Simulation summary

Q: What does DD-RSH-CAM give for carbon at the oxygen position in YAG (Y3Al5O12) (remark: this charge state isn't settled)?
A: The nearest-neighbor C-O distance (charge state +4) is 1.25 angstrom, the carbon displacement from the lattice site in the +4 charge state is 1.75 angstrom, the nearest-neighbor C-O distance (charge state +2) is 1.51 angstrom, the carbon displacement from the lattice site in the +2 charge state is 1.24 angstrom, the nearest-neighbor C-O distance (charge state +1) is 1.50 angstrom and the carbon displacement from the lattice site in the +1 charge state is 0.67 angstrom.

Task: estimate the r²SCAN+rVV10 result for the reaction [C4H9O3P]H* + Hf(MeCp)2Me(OMe) → [C4H9O3P]Hf(MeCp)2(OMe)* + CH4 (Hf(MeCp)2Me(OMe) = methoxo(methyl)bis(methylcyclopentadienyl)hafnium) at a full inhibitor layer of butylphosphonic acid (bound by BuPO3H2 + OH* → PC4H10O3* + H2O; 3.4 per nm²), less one molecule per cell, on amorphous SiO2 surface with an OH density of 4.1 nm⁻² (1.45 nm² cell) (remark: not checked against measurements; one patch of a glass that a learned potential made; the slab has a lower form).
Answer: energy of the adsorbed products relative to the separated reactants -2.24 eV and ΔE, separated reactants → separated products -2.02 eV

Task: estimate the HISS result for arsenic at the nitrogen position in β-Si3N4 (on the N site with 3 Si neighbours at a mean 1.73 Å, net spin 1 μB at charge +1 and 0 μB at charge 0, in a metastable form at charge 0) (remark: one charge is never the lowest (negative U); such values missed their lab check).
Answer: photon energy of vertical emission on electron capture at charge +1, if radiative 2.95 eV, vertical excitation energy from the defect level to the CBM, initial charge state 0 4.58 eV, vertical transition energy for radiative hole capture, initial charge state 0 2.05 eV and Franck-Condon photoionization energy for hole release from charge +1 3.68 eV

Q: What does ωB97M-V/SMD//B3LYP-D4 give for the second intermediate state on the reaction path for Zr–O bond rupture by H3PO4 in water-solvated Zr(OH)3-OZr(OH)3 (cluster model for ZrO2) (3 further explicit waters, etchant at 1 mol/L, a path on which the metal first binds the new group; at this point: with the bond whole and a new group other than water on the metal)?
A: The WBI(Zr–O_leaving) is 0.95, the charge of the central Zr in Knizia's intrinsic atomic orbital scheme is 1.73 e and the leaving O atom charge (IAO) is -0.80 e.

Q: What does r2SCAN give for fluorine substituting for oxygen in amorphous indium gallium oxide with In:Ga = 1:1 (charge -1, as a fluoride ion, with two electrons trapped near it, with F bonded to Ga at 1.92 Å, In at 2.37 Å, In at 2.41 Å) (remark: a learned potential made the glass; in a larger cell the conduction band may take its electrons)?
A: The wavenumber of the highest harmonic normal mode of the defect in a frozen host is 404 cm-1 and the Bader effective charge of that F is -0.81 e.

Task: estimate the ωB97X-D3(BJ) result for the reactant complex of the gas-phase reaction Hf(N(CH3)2)3Cp + Si(OH)(NH2)3 → Hf(OSi(NH2)3)(N(CH3)2)3 + CpH (singlet; second reactant: a molecular model of a silanol on nitride; surface modeled: silicon nitride).
Answer: H–C distance (bond formed in the reaction) 3.03 angstrom and H–C Mayer BO (bond made in the reaction) 0.00

Task: estimate the transition-state theory on r²SCAN+rVV10 (no better than guessing on published processes) result for the initial uptake of bis(ethylcyclopentadienyl)ruthenium after the inhibitor pivalic acid (100 Pa; a full layer wherever it stays) on bare TiN(100) versus amorphous Si3N4 with 4.3 NH2 and 4.3 NH per nm² (precursor at 10 Pa) (remark: this method missed its lab check on sticking probabilities; first steps on ideal surfaces, not a film's selectivity; one patch of a glass that a learned potential made; the limits are for a further step that takes 1 s or no time; the slab has a lower form; this approach missed its lab check on selectivity; uptake on Si3N4 may be too low; uptake on TiN(100) may be too low).
Answer: lower limit of the base-10 logarithm of the rate of uptake on TiN(100) relative to that on Si3N4 at 150 °C 75.9, lower limit of the base-10 logarithm of the rate of uptake on TiN(100) relative to that on Si3N4 at 250 °C 61.5, lower limit of the base-10 logarithm of the rate of uptake on TiN(100) relative to that on Si3N4 at 350 °C 51.7, upper limit of lg(R_TiN(100)/R_Si3N4) at T = 150 °C 80.7, upper limit of lg(R_TiN(100)/R_Si3N4) at T = 250 °C 65.4 and upper limit of lg(R_TiN(100)/R_Si3N4) at T = 350 °C 55.0

Task: estimate the r²SCAN on r²SCAN+rVV10 geometries result for an O atom (bonded to N) of intact adsorbed NO on Ru(0001) surface with a monolayer of hydrogen adsorbed at fcc hollow sites (coverage 0.99 per nm²) (remark: a bond of the surface opens).
Answer: initial-state Bader charge of O (no core hole) -0.45 e, O Bader charge (core-hole state, incl. hole charge) -0.45 e and change in adsorbate Bader electron population from the ground state to the core-hole state (overestimates electron transfer) 0.94

Task: estimate the PBEsol result for interstitial F at the coincidence interface of C54 TiSi2(001) with Ta-terminated WC-type TaN(0001) (one solute atom per 1.38 nm², matched at 7:19 surface cells, rotated by 4.2°, TaN strained by -1.2% and -1.8%, with a the shortest axis and c the longest) (remark: the same calculation in r2SCAN missed its lab check; an idealized interface, with no sites tried inside the TaN; the conductor would break within itself first).
Answer: Rice-Wang change in cleavage work per impurity atom (negative when embrittling), impurity left on the TiSi2 side of the cleaved interface -2.43 eV

Q: What does RPBE ΔSCF on r²SCAN+rVV10 geometries give for a surface Si atom (bonded to 4 Ni and Si, and to Cr of the adsorbate; 0.2 Å above the adsorbate-free surface's top heavy atom) beside reacted Cr(CO)6 (split into C5CrO5 (on Ni and Si) and CO (on Ni)) on bare NiSi (010) substrate (Pnma axes, b < a, c) (coverage 0.89 per nm²) (remark: its lab check passed, but had no case like this; the thin slab distorts; the surface is metastable, as it has a lower form; other products may be lower)?
A: The Si 2p3/2 core-electron binding energy (CEBE) from E_F on a scale anchored to one measured line is 99.58 eV and the E_B(Si 2p3/2) − E_B(substrate Si 2p3/2) is -0.10 eV.

Q: What does LAK give for CaAuSn in Imm2, #44 (r2SCAN structure, axes a < b < c)?
A: The mean Fermi velocity v_F is 6.33 ×10⁵ m/s.

Q: What does transition-state theory on HSE06-D3(BJ)//r²SCAN+rVV10 give for the reaction O-H* + HfCp2Cl2 → O-Hf(C5H5)2Cl* + HCl (HfCp2Cl2 = dichlorobis(cyclopentadienyl)hafnium) at a full inhibitor layer of butanethiol (bound by BuSH + OH* → C4H9S* + H2O; 3.3 per nm²) on amorphous HfO2 with 6.7 OH per nm² (1.19 nm² cell, gas at 10 Pa) (remark: not checked against measurements; from a constrained structure, not a true saddle; one patch of a glass that a learned potential made; the products lie above the transition state; the top may be a constrained point on the way into the layer; with estimated vibrations)?
A: The log10 of the forward rate constant from the adsorbed state (s⁻¹) at 250 °C is -3.4.

Task: estimate the ωB97M-V//ωB97X-D3(BJ) result for RuI(CO)⁺ → I⁺ + Ru(CO) in the gas phase (remark: not checked against measurements; includes a large, rough spin-orbit shift).
Answer: fragmentation energy at 0 K 4.60 eV

Q: What does r2SCAN give for an O atom (bonded to 2 In and 2 Ga; to 3 In and 1 Ga without the defect; 3.01 Å from the defect) at an O vacancy holding one H (charge -1; as H on metal; the missing O was bonded to 2 In, 1 Ga and 1 Zn; nearest metals Zn at 1.6 Å, In at 2.0 Å, In at 2.7 Å, Ga at 3.3 Å and Zn at 3.4 Å) in amorphous InGaZnO4 of low density (5.53 g/cm³) (remark: such values missed their lab check; a learned potential made the glass; metals trap two of the electrons, and in HSE06 such forms are almost never as stable as charge +1; includes a lasting rearrangement of the glass)?
A: The NQCC C_Q for ¹⁷O is -3.87 MHz and the EFG tensor asymmetry is 0.88.

Q: What does r²SCAN-D4//ωB97X-D3(BJ) give for gaseous GeMe(OH)3 (name: trihydroxy(methyl)germane) (remark: not checked against measurements)?
A: The ionization energy without geometry relaxation is 10.22 eV and the adiabatic IP is 9.84 eV.

Task: estimate the rev-vdW-DF2 on r²SCAN+rVV10 geometries result for Ir single atom on defective free-standing 1H-MoSe2 monolayer with one missing Mo atom (remark: not checked against measurements; leaving the opening costs more).
Answer: out-of-plane migration barrier through the layer, starting at the deepest site 4.38 eV

Q: What does r2SCAN give for an In atom (bonded to 5 O; 2.60 Å from the defect) at interstitial H (charge -1; as a hydroxyl; nearest metals Zn at 2.4 Å, Zn at 2.5 Å, In at 2.6 Å, Zn at 2.7 Å and In at 2.9 Å) in amorphous In-Zn oxide (In:Zn = 1:5) (remark: not checked against measurements; a learned potential made the glass; it may ionize in a larger cell; metals trap two of the electrons, and in HSE06 such forms are almost never as stable as charge +1; without the cell's charged background, about 0.2 eV higher per unit of positive charge; with the core hole its sign may differ)?
A: The initial-state ΔBE(In 1s) vs. the In mean in the defect-free film is -0.04 eV and the change in the atom's initial-state In 1s binding energy on introducing the defect is -0.18 eV.

Q: What does r²SCAN+rVV10//rev-vdW-DF2 give for an adlayer of CH3 on silicon-terminated RhSi (011) of MnP prototype (lattice constants b < a < c) (1.58 nm² cell) (remark: not checked against measurements; the surface itself rearranges; at best metastable in rev-vdW-DF2; a forced packing, past saturation)?
A: The average adsorption energy per adsorbate at a coverage of 12.6 nm⁻² (negative if bound) is -1.31 eV.

Task: estimate the PBE0-D3(BJ)/SMD//B3LYP-D4 result for the wet-etch step in which aqueous HF2⁻ breaks the Si-Sn bond of the SiGeSn cluster model SiH2(OH)-SnH3 (3 further explicit waters, etchant at 1 mol/L, direct path with no adduct) (remark: this method missed its lab check; in ωB97M-V/SMD it lies below a neighboring minimum, so is no barrier from that side).
Answer: ΔG(separated reactants → H-transfer TS3) at 25 °C -5.7 kJ/mol

Q: What does LC-ωPBE give for a Si dangling bond with threefold C back-bonding near the nitrided SiO2/4H-SiC interfaces on the polar c-plane faces (0.7 Å into the 4H-SiC from interface 1, the Si face, (0001), of 4H-SiC against nitrided SiO2, total charge 0, reaction: Si• + HF → Si-F + H) (remark: one path at one site in one model; the products have a lower arrangement; not checked against measurements)?
A: The reverse activation energy is 1.12 eV.

Q: What does transition-state theory on r²SCAN+rVV10 give for the reaction Ru(EtCp)2 → C14H17Ru* + H* (by C-H scission, and then H2O leaves to the gas, taking the surface's OH with it; Ru(EtCp)2 = bis(ethylcyclopentadienyl)ruthenium) on native copper oxide modeled as Cu2O(100) with 5.6 bridging OH nm⁻² (1.43 nm² cell, gas at 10 Pa) (remark: this method missed its lab check on sticking probabilities; an upper limit)?
A: The log10 of net reaction events per site per second at 150 °C, disregarding competing reactions is -5.7, the log10 of net reaction events per site per second at 250 °C, disregarding competing reactions is -4.7, the log10 of net reaction events per site per second at 350 °C, disregarding competing reactions is -4.0 and the log10 of net reaction events per site per second at 450 °C, disregarding competing reactions is -3.4.

Q: What does PBE0-D3(BJ) give for the gas-phase reaction SbCl3(NMe3) → SbCl3 + NMe3?
A: The Sb-N internuclear distance to the outgoing ligand in the undissociated reactant is 2.649 angstrom, the total WMBO to the leaving ligand is 0.21, the relaxed force constant of the bond that breaks is 36 N/m, the Bader fragment charge of the leaving ligand before dissociation is 0.09 e and the D_e to unrelaxed fragments is 76 kJ/mol.

Task: estimate the HSE06-D3(BJ)//r²SCAN+rVV10 result for the reaction H* + H* → H2(g) (recombinative desorption) at the two atoms of one dimer (Ge-H and Ge-H) on H-covered Ge(001)-2×1, strained by −3.0% in its plane (2.41 nm² cell) (remark: r2SCAN+rVV10 missed its lab check on barriers).
Answer: forward activation energy 2.24 eV and E_a,rev (from adsorbed products) 0.95 eV

Q: What does rev-vdW-DF2 give for CH3C(CH2)(CH3)NH2/TiN(100) with mixed N/Ti termination?
A: The q_Bader(ads) is -0.52 e, the adsorption-induced work function shift Δφ for a surface area of 1.07 nm² per adsorbate is -0.14 eV and the highest unscaled harmonic adsorbate frequency ω_max is 3379 cm-1.